DFT results

zinc-blende mercury telluride | r²SCAN+rVV10 | magnetic moment: 0.00 μ_B/atom